Calculated properties

Compound & Symmetry & Method & Elastic constant (C11) [GPa] & Elastic constant (C12) [GPa] & Elastic constant (C13) [GPa] & Elastic constant (C22) [GPa] & Elastic constant (C23) [GPa] & Elastic constant (C33) [GPa] \\
\hline
La₂Sb₂O₇ & P1 & r2SCAN & 227 & 65.4 & 53.5 & 157 & 62.0 & 159 \\